DFT results

With DD-PBE0 on HSE06 geometries, we obtain for Os on Sn's site in rutile SnO2 in P42/mnm (charge +1, spin 3/2, about D2h symmetry, nucleus: Os with 6 O at 1.96 to 1.98 Å, part of the defect and with the most spin) (remark: transition-metal guests' couplings missed their lab check; the orbital term is left out, and may be large; the isotropic part lacks core polarization) an axial part b of the ¹⁸⁹Os hyperfine interaction (A∥ = a_iso + 2b) of 2.40 MHz.
Calculations on Os on Si's site in α-quartz SiO2 in P3221 (charge +2, spin 1, about C2 symmetry, nucleus: Os with 4 O at 1.77 to 1.78 Å, part of the defect and with the most spin) with HSE (remark: transition-metal guests' couplings missed their lab check; the ground state is unsure; the orbital term is left out, and may be large; the isotropic part lacks core polarization; in a test radical the isotropic part was over 25% off the all-electron value) yield an axial part b of the ¹⁸⁹Os hyperfine interaction (A∥ = a_iso + 2b) of -10.7 MHz.
Calculations on an Os dopant on a Ti site in rutile (titanium(IV) oxide) (charge +3, spin 1/2, about D2h symmetry, nucleus: Os with 6 O at 1.84 to 1.88 Å, part of the defect and with the most spin) with r2SCAN on HSE06 geometries (remark: transition-metal guests' couplings missed their lab check; the orbital term is left out, and may be large; the isotropic part lacks core polarization; in a test radical the isotropic part was over 25% off the all-electron value) yield an axial part b of the ¹⁸⁹Os hyperfine interaction (A∥ = a_iso + 2b) of -70.5 MHz.
With PBEsol on HSE06 geometries, we obtain for an Os dopant on a Si site in 4H-carborundum in P6₃mc (4H polytype, charge +1, spin 1/2, on the quasi-cubic site of Si, about Cs symmetry, nucleus: Os with 4 C at 1.95 to 1.98 Å, part of the defect and with the most spin) (remark: transition-metal guests' couplings missed their lab check; the orbital term is left out, and may be large; the isotropic part lacks core polarization) an axial part b of the ¹⁸⁹Os hyperfine interaction (A∥ = a_iso + 2b) of -60.9 MHz.